[LAK on r²SCAN geometries] low-density non-crystalline InGaZnO4 (mass density 4.75 g/cm³), O atom (bonded to 2 In, 1 Ga and 1 Zn; 3.03 Å from the defect) at an O vacancy (charge 0; the missing O was bonded to 2 Ga and 1 Zn; nearest metals Ga at 2.1 Å, Ga at 2.4 Å, Zn at 2.6 Å, In at 3.6 Å and In at 3.6 Å) (remark: such values missed their lab check; a learned potential made the glass): ¹⁷O quadrupolar coupling constant C_Q = 3.20 MHz